crystal, space group, case, functional, remark, result, expt.
monoclinic GeO8Si2Zr, No. 12, under an applied pressure of 4 GPa, MS2, -, volume 9.3 Å³ per atom, -
tetragonal CuO (copper(II) oxide), No. 131, +1.5% (001) biaxial strain, LDA, -, lattice constant a 2.903 Å; lattice constant c 4.998 Å; density 6.273 g/cm³; mean distance to the nearest neighbour 1.915 Å; shortest distance from Cu to its first shell of neighbours 1.915 Å; longest distance from Cu to its first shell of neighbours 1.915 Å, unstrained CuO (C2/c): density 6.5 g/cm³ (298 K)
TlGaBi2, P4/mmm, at 1.5 GPa, LDA, doubtful, density of states within about 0.2 eV of the Fermi level 0.457 states/eV per atom, -
hexagonal ordered Hf0.5Zr0.5N, No. 187, -3.6% (0001) biaxial strain, PBEsol, without LO-TO splitting, highest zone-center phonon 661 cm⁻¹, -
orthorhombic Ni2RuSi6, No. 71, -, PBEsol, -, formation energy -0.46 eV per atom, -
orthorhombic CaF2 (calcium difluoride), No. 26, shear strain of +3.38% between the [100] and [010] directions, PBE, -, mean distance to the nearest neighbour 2.284 Å; shortest distance from Ca to its first shell of neighbours 2.220 Å; longest distance from Ca to its first shell of neighbours 2.453 Å, -
MoSnTe4, -, 2D form, PBE, -, mean distance to the nearest neighbour 2.790 Å; height between the outermost atoms 3.683 Å; lattice constant a 3.661 Å; lattice constant b 7.198 Å; mean distance from the Te site to its 3 nearest neighbours 2.909 Å, -
orthorhombic OV2, No. 21, -, revPBE, -, density of states within about 0.2 eV of the Fermi level 0.867 states/eV per atom; mean Fermi velocity 1.878 10⁵ m/s, -